DFT results

[MACE-MPA-0 (machine-learned potential)] NbMn4Cd (F-43m): minimum optical phonon frequency ω_min at the Γ point (imaginary modes negative) = 63.49 1/cm